Computed values

GaScO3 in P3m1 by MACE-MPA-0+D3(BJ) (machine-learned potential) → G_H 52.73 GPa, Hill-averaged Young's modulus 131.6 GPa, c11 283.8 GPa, c12 104.8 GPa, c13 35.79 GPa, c33 70.09 GPa
rock-salt molybdenum mononitride by TPSS → computed band gap 0.00 eV; vs experiment: band gap 0 eV (B1, a metal, no gap)
rhombohedral ordered Sn0.2Si0.8C in R3m by DFT-PBE → lattice parameter along the a axis 3.192 Å, c 39.44 Å, density ρ 4.166 g/cm³, mean nearest-neighbour distance 1.911 Å
orthorhombic ordered Ge0.5Si0.5O2 in C2221 by MACE-MPA-0+D3(BJ) (machine-learned potential) → average volume per atom 14.4 Å3/atom
Ta2ZrSi6 in C222 by DFT-PBE → average DOS within approximately ±0.2 eV of the Fermi level 0.216 states/eV per atom
trigonal BiGaInN in P3m1 by rev-vdW-DF2 → lattice parameter along the a axis 3.458 Å, c 8.974 Å, density ρ 7.281 g/cm³, mean nearest-neighbour distance 2.248 Å, shortest Ga–X distance (X in the first shell) 1.928 Å, distance from gallium to the furthest atom in its first coordination sphere 1.928 Å
rhombohedral ordered AlAs0.5Sb0.5 in R3m by SevenNet-l3i5 (machine-learned potential) (remark: without LO-TO splitting) → highest-frequency Γ mode without LO–TO splitting 327 1/cm
ZnSiPSb in Pmm2 by DFT-PBEsol → E_form -0.02 eV atom⁻¹
orthorhombic CoPW in Pnma, +0.5% uniaxial strain along [010] by CHGNet 0.3.0 (machine-learned potential) (remark: doubtful: it relaxed to a cell whose proportions differ from the given one's by over 8%) → average volume per atom 12.3 Å3/atom
CdZnSn2O6 in R3, -1.5% uniaxial strain along [11-20] by HSE06@PBE → computed minimum vertical band gap 3.011 eV
rutile titanium dioxide in P42/mnm by DFT-r2SCAN (remark: without LO-TO splitting) → highest-frequency Γ mode without LO–TO splitting 812 1/cm; vs experiment: highest zone-centre phonon 826 cm⁻¹ (rutile, single crystal, B2g mode)
monoclinic scandium tantalate (ScTaO4) in P21/c by r²SCAN+rVV10 → electron band mass 1.42 mₑ